1. cuprite Cu2O: LDA longitudinal wave velocity of the polycrystalline aggregate 4.842 km s⁻¹, transverse sound velocity vt of the polycrystalline aggregate 0.854 km s⁻¹, θD from elastic constants 126.8 K [measured: longitudinal speed of sound = 4.5 km/s (single crystal), Debye temperature = 187.8 K (cubic, single crystal, 293 K, from elastic constants, from Hill average of single-crystal elastic constants, ultrasonic pulse)]
2. SnSi4GeC6 (No. 8): SCAN directional harmonic mean hole mass ⟨1/mh*⟩⁻¹ 0.474 m_0
3. ScAl2InO6 (Cm): PBEsol (remark: doubtful) directional harmonic mean hole mass ⟨1/mh*⟩⁻¹ 1.763 m_0
4. TaAlO4(110) surface (No. 109), 9.2 Å film: HSE06@PBE calculated band gap 5.00 eV
5. Zn2PI(11-20) surface (No. 156), 4.0 Å film: PBEsol electron affinity χ 3.04 eV
6. SnCuAg(001) surface (No. 139), 19.2 Å film: PBEsol E_vac − EF 4.44 eV
7. CsK3I2Br2 (I4/mmm): PBE0@PBE calculated band gap 5.49 eV
8. ordered Hf0.5Zr0.5O2 (No. 115), neutral interstitial copper atom, 24-atom cell: LDA calculated largest gap near EF 2.886 eV, calculated HOMO-LUMO energy gap ΔEHL 0.000 eV
9. ordered GaSe0.875S0.125 (No. 8), 2D sheet, 1 layer: HSE06@PBE (remark: doubtful) valence band maximum below the vacuum level 6.32 eV
10. rock-salt CsF(110) surface, 8.5 Å film: HSE06 calculated band gap 5.71 eV [measured: bulk CsF (Fm-3m): band gap = 10.0 eV]
11. ordered ZnS0.75Se0.25(11-20) surface (No. 156), 3.8 Å film: PBEsol surface energy γ 0.37 J/m²
12. YCl (No. 166), 2D sheet, 1 layer: PBE+D3(BJ) energy of cleavage 0.24 J/m²
13. ordered PdGe0.5Si0.5(100) surface (No. 31), 7.0 Å film: PBEsol DOS within ~0.2 eV of EF 0.403 states/eV per atom
14. ordered GaP0.8As0.2 (No. 44): PW91 directional harmonic mean hole mass ⟨1/mh*⟩⁻¹ 0.188 m_0
15. MoP (P3m1), Te substituting for P, 1 in 18: r2SCAN lattice parameter along the a axis 3.263 Å, length of lattice vector c 3.200 Å, average bond length at the dopant site (6 nearest neighbors) 2.600 Å, per-atom volume change ΔV/V0 2.192 %
16. Ga2AlP3 (P3m1), S substituting for P (site 3 of 6), 16.7% S: PBEsol lattice parameter along the a axis 3.887 Å, length of lattice vector c 18.59 Å, average bond length at the dopant site (4 nearest neighbors) 2.375 Å, per-atom volume change ΔV/V0 0.237 %